r2SCAN+rVV10 predicts that an F atom (bonded to B) of intact adsorbed BF3 on aminated monoclinic HfO2(001), with 3.8 bridging NH2 and 3.8 bridging OH per nm² (coverage 0.95 per nm²) (remark: the surface is metastable, as it has a lower form) has a d_F-B of 1.36 angstrom and a z coordinate relative to the highest non-hydrogen atom of the slab without adsorbate of 2.0 angstrom.